Calculated properties

VAg6In (space group P4/mmm) was studied in MACE-MPA-0 (machine-learned potential) (remark: not the ground state), where its volume equals 18.2 Å3/atom.
Within r²SCAN, orthorhombic potassium cadmium germanide (K2CdGe) (space group Cmcm) (at 3 GPa) is found to have a volume of 29.6 Å3/atom.